Computed values

wurtzite aluminum nitride in P63mc, hexagonal, Zr_Al-Ti_Al complex, charge +1, spin 1/2, about Cs symmetry, nucleus: N with 2 Al at 1.87 Å, 1 Zr at 2.03 Å and 1 Ti at 2.07 Å, 2.07 Å from the atom with the most spin by hybrid DFT (HSE06) => ¹⁴N principal hyperfine coupling constant (smallest in magnitude) -0.19 MHz, ¹⁴N A-tensor eigenvalue of intermediate magnitude -4.97 MHz, ¹⁴N HFC tensor principal value of greatest magnitude -5.54 MHz, core polarisation term of the ¹⁴N isotropic HFCC -0.28 MHz